Within DFT (PBE), the (010) surface of InGaAl2N4 in Cm (6.5 Å film) is found to have a surface energy per unit area of 1.6 J m-2.
Within DFT (r2SCAN), the (100) ordered CdSe₀.₅Te₀.₅ surface in Pmn2₁ (6.7 Å film) is found to have a surface energy per unit area of 0.3 J m-2.
Within SevenNet-0 (machine-learned potential), the (101̄0) Mg₂ZnO₃ surface in P3̄m1 (5.1 Å film) is found to have a surface energy per unit area of 1.4 J m-2.
Within DFT (PBEsol), the (100) surface of LaRhGe3 in I4mm (4.4 Å film) is found to have a surface energy per unit area of 1.2 J m-2.
the (001) C49 TiSi₂ surface (5.4 Å film) was studied in DFT (LDA) (remark: doubtful: it includes the strain energy of another functional's geometry), where its surface energy per unit area equals 2.1 J m-2.
The (010) surface of Al2B2N3P in Cm (6.7 Å film) was studied in DFT (PBE), where its surface energy per unit area equals 1.0 J m-2.
the (110) Ru₂PtCoAl₂ surface in P4mm (4.1 Å film) was studied in DFT (r2SCAN) (remark: doubtful: it includes the strain energy of another functional's geometry), where its surface energy per unit area equals 2.1 J m-2.
the (101̄0) WMo₂ surface in P3̄m1 (7.7 Å film) was studied in DFT (r2SCAN) (remark: doubtful: it includes the strain energy of another functional's geometry), where its surface energy per unit area equals 3.4 J m-2.